Simulation summary

r2SCAN+rVV10 gives one CO molecule in organosilicate glass (SiCOH) with 25% of its bridges as Si-CH<sub>2</sub>-Si (Si<sub>32</sub>C<sub>16</sub>O<sub>48</sub>H<sub>32</sub> model) (energetically preferred site in one glass model, centered 2.8 Å from the nearest atom of the unperturbed network, closest approach O–H at 2.82 Å, guest at rest) (remark: the glass is a bond-switching model) a net charge of the molecule from Bader analysis of -0.01 e, a molecular bond length of 1.137 Å, a max. glass-atom displacement of 0.11 Å and a glass strain energy of 0.00 eV. HSE06 on r2SCAN geometries gives a Zn atom (neighbours O at 1.94, 1.99 and 2.01 Å; H at 1.70 Å; nearest metal Zn at 2.90 Å; 1.7 Å from the defect) at interstitial H (charge 0; as H on metal; nearest metals Zn at 1.7 Å, Zn at 1.7 Å, Zn at 2.6 Å, Zn at 2.8 Å and Zn at 3.1 Å) in non-crystalline In–Ga–Zn oxide with [In]:[Ga]:[Zn] = 2:1:3 (remark: a learned potential made the glass; the isotropic part lacks core polarization; this form is never the stable one in HSE06) an isotropic ⁶⁷Zn hyperfine coupling constant of -46.2 MHz, a smallest-magnitude principal value of the ⁶⁷Zn hyperfine tensor of -31.4 MHz, a principal value of A(⁶⁷Zn) with the second-largest magnitude of -48.2 MHz and a ⁶⁷Zn hyperfine principal value (largest in magnitude) of -59.0 MHz. LAK + Boltzmann transport with a constant mean free path predicts that Be<sub>5</sub>Zr in #191 (after r2SCAN structural relaxation) (remark: the same calculation in r2SCAN missed its lab check) has an ordinary Hall effect (OHE) coefficient in a weak a-axis magnetic field at 295 K (negative for electrons) of 5.83 ×10⁻¹⁰ m³/C, a normal Hall coefficient at 295 K in a weak magnetic field parallel to c (negative for n-type conduction) of 7.81 ×10⁻¹⁰ m³/C and a directional mean of the ordinary Hall coefficient for ω<sub>cτ</sub> ≪ 1 at 295 K (R<sub>H</sub> < 0 for electrons) of 6.49 ×10⁻¹⁰ m³/C. HSE06 on r2SCAN geometries gives an In atom (bonded to 5 O; 2.11 Å from the defect) at an O vacancy (charge +2; the missing O was bonded to 3 In and 1 Ga; nearest metals In at 2.1 Å, Ga at 2.1 Å, In at 2.4 Å, In at 2.7 Å and Ga at 3.1 Å) in non-crystalline In-Ga oxide of metal composition In:Ga = 2:1 (remark: such values missed their lab check, which had only other elements; a learned potential made the glass) a C_Q (e²qQ/h) of ¹¹⁵In of 360 MHz. r2SCAN on r2SCAN+rVV10 geometries gives an F atom (bonded to Zr) of intact adsorbed ZrF4 on hydroxylated α-Al<sub>2</sub>O<sub>3</sub> (0001) facet with bridge-bonded OH at a surface concentration of 15.3/nm² (θ = 0.73 nm⁻²) a ground-state q<sub>Bader</sub>(F) of -0.69 e, a net Bader charge of the core-ionized fluorine atom, core-hole charge included of 0.04 e and a screening electrons gained by the adsorbate with the core hole (Bader count, which overstates charge transfer) of 0.18. r2SCAN+rVV10 gives tetrakis(dimethylamido)hafnium adsorbed on a full inhibitor layer of hexafluoroacetylacetone (enol) (bound by Hhfac → C5HO2F6* + ½ H2; 2.5 per nm²), less one molecule per cell, on Ru(0001) (clean surface) (supercell area of 1.57 nm²) a shortest Hf–F distance between the molecule and an inhibitor (Hf in the molecule, F in the inhibitor) of 2.71 Å, a height of the precursor's Hf relative to the undisturbed layer's topmost non-H atom of 0.8 Å and a net Bader charge of the adsorbed molecule of 0.54 e. DFT (r2SCAN) gives an O atom (bonded to 2 In, 1 Ga and 1 Zn; 2.93 Å from the defect) at an O vacancy holding one H (charge -1; as H on metal; the missing O was bonded to 1 In, 1 Ga and 1 Zn; nearest metals Zn at 2.0 Å, In at 2.1 Å, Ga at 2.2 Å, Ga at 2.6 Å and Ga at 2.9 Å) in InGaZnO<sub>4</sub> in the amorphous phase (remark: such values missed their lab check; a learned potential made the glass; it may ionize in a larger cell; metals trap two of the electrons, and in HSE06 such forms are almost never as stable as charge +1; the sign means little, as η is near 1) a C_Q (e²qQ/h) of ¹⁷O of -2.59 MHz and an asymmetry parameter of the nuclear quadrupole interaction of 0.90. r2SCAN-D4//PBE0-D3(BJ) gives the gas-phase reaction PCl4 → PCl3 + Cl a bond dissociation enthalpy at 298 K of 120.9 kJ mol⁻¹. r2SCAN molecular dynamics predicts that the recoil ejection of Al from the surface of adsorbate-free Al(100) (kick 50° from the outward normal at a random open azimuth to the Al atom, which has 8 Al-Al bonds to the surface and is outermost, 1.27 nm² cell at 0 K, one trajectory after a recoil of 7.923 eV) has a force on Al at 81.27 fs (positive back toward the surface) of 1.19 eV/Å, a force on Al at 98.91 fs (positive back toward the surface) of 0.95 eV/Å and a force on Al at 121.01 fs (positive back toward the surface) of 0.41 eV/Å. a collision-limit estimate on PBE0-D3(BJ) predicts that the gas-phase reaction Hf(OMe)4(NMe3) → Hf(OMe)4 + NMe3 (remark: not checked against measurements) has a log10 of an upper bound on the high-pressure rate constant in s⁻¹ at 200 °C of 11.1, a log10 of an upper bound on the high-pressure rate constant in s⁻¹ at 300 °C of 12.3 and a log10 of an upper bound on the high-pressure rate constant in s⁻¹ at 400 °C of 13.1. r2SCAN + one-dimensional multiphonon theory with HSE06 coupling predicts that a Ni substitutional in diamond (C) (M<sub>tot</sub> = 1 μ_B at q = +1, M<sub>tot</sub> = 2 μ_B at q = 0) (remark: the spin is unsure; the carrier changes its orbital on the way; from an extrapolated curve; other routes probably dominate; such values missed their lab check badly, and real capture can be far faster) has a direct NMP hole capture cross section, 300 K, charge state 0 of 4e-23 cm². HISS predicts that a S atom occupying an O lattice site in monoclinic HfO<sub>2</sub> (at the O site with 3 Hf neighbors (average distance 2.08 Å), spin moment 0 μB in the 0 charge state and 1 μB in the -1 charge state) (remark: such values missed their lab check) has a vertical electron photoionization energy of the defect in charge state -1 of 1.23 eV. RPBE predicts that complex of one Si atom on an Zr site and one Zr vacancy in SiZr<sub>2</sub> in #140 (remark: the same calculation in r2SCAN missed its lab check on diffusion in compounds; its lowest form is Si vacancy plus 2 × Si on Zr's site; a lower path may exist) has an activation energy for migration within the ab plane of 1.92 eV, an E<sub>a</sub> for diffusion in the a–b plane, formation energy included, stoichiometric material at 300 °C of 7.21 eV, a basal-plane migration barrier relative to the lowest metastable state on the path of 1.86 eV, a migration energy along the c axis of 1.40 eV, a c-axis diffusion activation energy Q, E<sub>f</sub> + E<sub>m</sub>, stoichiometric composition at 300 °C of 6.69 eV and a migration barrier along the c axis relative to the lowest metastable state on the path of 1.34 eV. ωB97M-V//ωB97X-D3(BJ) gives the gas-phase reaction TiCl<sub>2</sub>(OH)<sub>2</sub>⁻ → TiCl(OH)<sub>2</sub> + Cl⁻ (remark: not checked against measurements) a dissociation energy at 0 K of 2.30 eV. scalar-relativistic MP2 predicts that a pair of neutral N and Re atoms in vacuum (head-on impact, CM-frame energies, lowest electronic state obtained) (remark: not checked against measurements; lacks spin-orbit coupling, which matters here) has a closest-approach distance at 1 eV of 1.294 Å, a closest-approach distance at 3 eV of 1.262 Å, a closest-approach distance at 10 eV of 1.179 Å, a closest-approach distance at 30 eV of 1.043 Å and a closest-approach distance at 100 eV of 0.849 Å. RPA+rSE@PBEsol//r2SCAN+rVV10 gives EtOH adsorbed on bare β-Si3N4(0001) (intact molecule, surface coverage 0.67 nm^-2) (remark: not checked against measurements; the surface is metastable, as it has a lower form; at best metastable, as a reacted form is lower in r2SCAN+rVV10) an E<sub>slab</sub>+ads − E<sub>slab</sub> − E<sub>ads</sub>,free of -0.39 eV. r2SCAN+rVV10 on rescaled rev-vdW-DF2 geometries gives indium incorporated at one Si lattice site 1.9 Å beneath the NbSi<sub>2</sub>(10-12) surface (Si-terminated) (remark: the same calculation in rev-vdW-DF2 missed its lab check on pure metals; not fully relaxed) an In-on-Si defect formation energy E<sub>f</sub> (chemical potentials: gas-phase InH<sub>3</sub> − 3/2 H<sub>2</sub> for In, elemental solid for Si) of 0.03 eV and an energy of segregation from the corresponding site 4.1 Å deep to this site (negative if favorable) of 0.23 eV. ωB97M-V//ωB97X-D3(BJ) predicts that the gas-phase ion-pair formation e⁻ + Sn(SiMe3)Cl3 → SnCl3⁻ + SiMe3⁺ + e⁻ (remark: not checked against measurements) has a thermodynamic threshold (T = 0 K) of 5.14 eV. rev-vdW-DF2//r2SCAN+rVV10 gives the reaction O(surface) + 2 HBr(g) → 2 Br(surface) + H2O(g) on pristine monoclinic ZrO<sub>2</sub>(-111) slab after swapping 1.5 O atoms per nm² for 2 Br atoms each (cell area 1.33 nm²) (remark: not checked against measurements) a coverage-averaged reaction energy, 0 → this coverage of -2.06 eV and a mean energy of reaction for raising the coverage from 0.8 per nm² to this value of -1.94 eV. ωB97M-V//ωB97X-D3(BJ) gives the gas-phase dissociation Ru(allyl)2(CO)2⁺ → Ru(allyl)(CO)2 + allyl⁺ (remark: not checked against measurements) a dissociation energy at 0 K of 2.88 eV. scalar-relativistic MP2 gives a pair of neutral Be and Bi atoms in vacuum (head-on impact, CM-frame energies, lowest electronic state obtained) (remark: not checked against measurements) a closest-approach distance at 300 eV of 0.629 Å and a closest-approach distance at 1000 eV of 0.4107 Å. HSE06 on r2SCAN geometries gives an O atom (bonded to 4 In; 3.68 Å from the defect) at interstitial H (charge -1; as a hydroxyl; nearest metals In at 2.7 Å, In at 2.8 Å, In at 2.9 Å, Ga at 2.9 Å and Zn at 3.1 Å) in non-crystalline In–Ga–Zn oxide with [In]:[Ga]:[Zn] = 3:1:1 (remark: such values missed their lab check; a learned potential made the glass; it may ionize in a larger cell; metals trap two of the electrons, and in HSE06 such forms are almost never as stable as charge +1; includes a lasting rearrangement of the glass) a C_Q (e²qQ/h) of ¹⁷O of 3.05 MHz. HSE06//r2SCAN+rVV10 predicts that the reaction HF(g) → HF(surface, split or whole) on rearranged form of hydroxylated hexagonal La2O3(0001), with OH, after adsorbing 5.0 HF per nm² (1.20 nm² cell) (remark: not checked against measurements; a rebuilt layer, which a real surface needn't reach) has a coverage-averaged reaction energy, 0 → this coverage of -1.84 eV and a mean energy of reaction for raising the coverage from 3.3 per nm² to this value of -1.83 eV. ωB97M-V//ωB97X-D3(BJ) gives the gas-phase protolysis Pt(MeCp)(CH3)3 + HI → Pt(CH3)3I + MeCpH (MeCpH: 1-methylcyclopentadiene) an Eckart-barrier tunneling enhancement factor at the highest saddle point at 100 °C of 1.6, an Eckart-barrier tunneling enhancement factor at the highest saddle point at 200 °C of 1.3, an Eckart-barrier tunneling enhancement factor at the highest saddle point at 300 °C of 1.2 and an Eckart-barrier tunneling enhancement factor at the highest saddle point at 400 °C of 1.1. DFT (r2SCAN) gives H at an interstitial site next to an As atom occupying a Si lattice site in 4H-CSi (4H polytype, charge 0, Cs symmetry, local vibrational mode: the 2nd highest of 3) a H→D isotope shift of the defect's harmonic vibrational frequency of -386.0 1/cm and a harmonic isotopic frequency ratio ω_H/ω<sub>D</sub> (D substituted for the H atom of the defect) of 1.359. rev-vdW-DF2 gives dissociation of adsorbed SiHOC(CH<sub>3</sub>)(CHC(CH<sub>3</sub>)(O)) into adsorbed SiOC(CH<sub>3</sub>)(CHC(CH<sub>3</sub>)(O)) and an adsorbed H atom on the (211) surface of Ir (remark: this method missed its lab check) a forward activation barrier from the adsorbed reactant of 0.80 eV. rev-vdW-DF2 gives the band of the O-H stretch of OH bonded to Si (one mode per cell) at the reacting site after the step O-H* + MoO2Cl2 → O-MoO2Cl* + HCl on OH/H-terminated Si(100)-(2×1) (one of each per dimer, all OH on the same side of the dimer row) (simulation cell of 1.2 nm²) (remark: the product may have lower forms) a bond length averaged over the stretching bonds of 0.974 Å. r2SCAN-D4//ωB97X-D3(BJ) predicts that the IrF⁻ + NH<sub>2</sub> channel of dissociative attachment to IrF(NH<sub>2</sub>) in the gas phase (remark: not checked against measurements; a ground state's spin is unsure) has a thermodynamic threshold (T = 0 K) of 2.02 eV. scalar-relativistic r2SCAN predicts that a pair of neutral Ne and Hg atoms in vacuum (lowest-energy state found, μ > 0 for Hg(δ+) polarity) has a dipole at 0.6 Å internuclear separation of -1.01 D, a dipole at 0.7 Å internuclear separation of -1.94 D, a dipole at 0.8 Å internuclear separation of -1.63 D, a dipole at 0.9 Å internuclear separation of -1.16 D, a dipole at 1 Å internuclear separation of -1.09 D and a dipole at 1.1 Å internuclear separation of -4.74 D. rev-vdW-DF2 gives the reaction Ti(NH2)F3* → Ti(NH)F3* + H* on N/Ti-terminated TiN(100) a N-H separation at the saddle point for the dissociating bond of 1.42 Å, a transition-state imaginary-mode wavenumber with immobile slab atoms, sign dropped of 1431 1/cm, a Bader charge on the adsorbate in the transition state (net) of -0.78 e and a ZPE correction to E<sub>a</sub>,fwd of -0.16 eV. r2SCAN+rVV10 predicts that polar orthorhombic ZrO<sub>2</sub> (space group 29) with a cation-site Ti fraction of 9.38% (σ = 0, one Zr<sub>29</sub>Ti<sub>3</sub>O<sub>64</sub> SQS supercell, coherent polarization reversal with polar/spacer layer exchange) (remark: not checked against measurements) has a relative energy of the reversed state (initial state = 0, dopants not redistributed) of 0.2 meV per formula unit and a c-axis spontaneous polarization, half the polarization change on switching of 48.4 μC cm⁻². optB88-vdW//rev-vdW-DF2 gives the reaction CH3C(O)O* → CH2C(O)O* + H* on Mo(110) (remark: the same calculation in rev-vdW-DF2 missed its lab check) a forward activation barrier from the adsorbed reactant of 0.75 eV.